crystal  system  functional  remark  impurity segregation energy from substitutional solution in bulk tungsten, energetically most favourable site (negative if bound) [eV]
F at the Σ3 (111)[1-10] symmetric tilt grain boundary in bcc W  one solute atom per 0.70 nm²  RPBE  the same calculation in r2SCAN missed its lab check  -2.60